Within r²SCAN, the 14 O atoms (those within 4 Å of the defect) at an O vacancy holding two H (charge 0; as two H on metals; the missing O was bonded to 1 In, 1 Ga and 1 Zn; nearest metals Ga at 1.7 Å, Zn at 1.8 Å, In at 2.7 Å, Zn at 2.8 Å and In at 3.5 Å) in low-density amorphous InGaZnO4 (5.24 g/cm³) (remark: not checked against measurements; a learned potential made the glass) is found to have a mean O 1s ΔBE (initial state, same atoms, defective minus defect-free) of -0.01 eV.